First-principles data

[DFT-HSE06] Cs2SbSnH (P-1, triclinic), Ti_Sb, sublattice concentration 1/6: calculated maximum bandgap in the neighbourhood of the Fermi energy = 0.706 eV, calculated energy gap between occupied and unoccupied states = 0.706 eV, net μ_spin per cell = 3 μ_B, maximum local spin moment = 1.877 μ_B
[SOGGA] Co3PtNi2 (I41/amd), (001) surface, 5.3 Å film (remark: doubtful): net magnetization = 1.29 Bohr magnetons per atom